First-principles data

We ran DFT (r2SCAN) on the Mg–Sr complex (Mg_{Hf}–Sr_{Hf}) in ordered Hf0.5Zr0.5O2 [#7] (polar orthorhombic phase, alternating Hf/Zr (001) layers, charge state 0) (remark: such values missed their lab check) and found that its O 1s initial-state CLS (binding-energy scale, perfect-crystal reference) of one atom at a distance of 2.9 Å from the defect centre is 2.51 eV, its O 1s initial-state CLS (binding-energy scale, perfect-crystal reference) of one atom at a distance of 3.2 Å from the defect centre is -0.43 eV, its O 1s initial-state CLS (binding-energy scale, perfect-crystal reference) of one atom at a distance of 3.3 Å from the defect centre is -0.38 eV, its O 1s initial-state CLS (binding-energy scale, perfect-crystal reference) of one atom at a distance of 3.7 Å from the defect centre is -0.35 eV, its initial-state O 1s core-level binding energy shift relative to pristine bulk for an atom 3.8 Å from the defect center (3rd highest value among 3 inequivalent site types at that distance) is -0.27 eV and its initial-state O 1s core-level binding energy shift relative to the pristine crystal for an atom 3.8 Å from the defect center (2nd highest value among 3 inequivalent site types at that distance) is 0.26 eV.